Calculated properties

1. Li₄IrO₄ in I4/m: r²SCAN+D3(BJ)-ATM (remark: not the ground state) net moment 0.33 μB per atom
2. TiMnO4 in P2/c, (001) surface, 9.7 Å film: LDA (remark: not the ground state) net moment 0.50 μB per atom
3. Mn₂Fe₂Co in Fmmm, (010)-oriented surface, d_slab = 7.9 Å: GGA-PBEsol net moment 1.82 μB per atom
4. PrFe₂Si₂ in I4/mmm, (101)-oriented surface, d_slab = 3.6 Å: r²SCAN net moment 0.23 μB per atom
5. LiCrBr₄ in P2/m: LDA+U net moment 0.50 μB per atom
6. MgNi₃ in P6₃/mmc, (0001)-oriented surface, d_slab = 8.2 Å: r²SCAN net moment 0.41 μB per atom
7. chromium selenide bromide in P3m1, isolated sheet, 3-layer-thick film: r²SCAN+rVV10 net moment 1.00 μB per atom
8. CoAl₅ in P-3m1, (10-10)-oriented surface, d_slab = 9.7 Å: HSE06 net moment 0.25 μB per atom
9. VNbO₄ in Cmm2, (010)-oriented surface, d_slab = 10.0 Å: r²SCAN net moment 0.33 μB per atom
10. iron(II) selenate in Pmn2₁, (100)-oriented surface, d_slab = 11.9 Å: r²SCAN (remark: not the ground state) net moment 0.67 μB per atom
11. double perovskite Ca₂NiWO₆, (010)-oriented surface, d_slab = 11.0 Å: HSE06 net moment 0.20 μB per atom
12. Co₃Ag₂Cu₂ in I4mm, (100)-oriented surface, d_slab = 4.0 Å: GGA-PBEsol net moment 0.77 μB per atom
13. FrCrSe₂ in R3m, (11-20)-oriented surface, d_slab = 7.7 Å: rMGGAC (remark: doubtful) net moment 0.00 μB per atom
14. Fe₂Al in I4₁/amd, (110)-oriented surface, d_slab = 3.8 Å: HISS net moment 1.96 μB per atom
15. CaCoF4 in I41/a: HSEsol net moment 0.50 μB per atom
16. NaCl-type plutonium monotelluride, (110)-oriented surface, d_slab = 10.9 Å: GGA-PBEsol net moment 2.94 μB per atom